First-principles data

cubic SrTiO3 [Pm-3m], C on O's site
functional: r2SCAN
Bader charge of the C atom (defect charge +6): 2.26 e